DFT (r2SCAN) gives MoFeN2 in P63/mmc a total magnetic moment per atom of 0.0 Bohr magnetons per atom.
r2SCAN+U predicts that MgUF5 in C2/c has a total magnetic moment per atom of 0.4 Bohr magnetons per atom.
DFT (r2SCAN) gives Y4MgCo in F-43m a total magnetic moment per atom of 0.0 Bohr magnetons per atom.
r2SCAN+U+rVV10 gives TiCsI3 in C2/c a total magnetic moment per atom of 0.0 Bohr magnetons per atom.